First-principles data

When the reaction Hf(NMe2)4 → Hf(NMe2)3* + NMe2* (Hf(NMe2)4 = tetrakis(dimethylamido)hafnium) at a full inhibitor layer of (dimethylamino)trimethylsilane (bound by SiMe3(NMe2) + H* → SiC3H9* + C2H7N; 3.1 per nm²) on hydroxyl-covered (-111) face of monoclinic-phase HfO2 with 2.3 singly coordinated and 2.3 bridging OH species per nm² (supercell area 1.31 nm², p_gas = 10 Pa) is calculated with transition-state theory on optB88-vdW//r2SCAN+rVV10 (remark: not checked against measurements; from a constrained structure, not a true saddle; the final products' energy is unknown; with estimated vibrations), the log10(net TOF / s⁻¹) at 150 °C, without competing reactions is -56.6, the log10(net TOF / s⁻¹) at 250 °C, without competing reactions is -47.5 and the log10(net TOF / s⁻¹) at 350 °C, without competing reactions is -41.3.